[HSE06] HfO₂ (Pca2₁), Sr replacing Hf paired with Y replacing Hf (SrHf–YHf), charge 0, spin 1/2, about C1 symmetry, nucleus: Sr with 8 O at 2.33 to 2.86 Å, part of the defect, 2.47 Å from the atom with the most spin (remark: a lower, rearranged state exists; the electron may be partly the host's own; the isotropic part lacks core polarization): a_iso(⁸⁷Sr) = 0.80 MHz, dipolar hyperfine coupling constant T of ⁸⁷Sr (A∥ = a_iso + 2T) = -0.62 MHz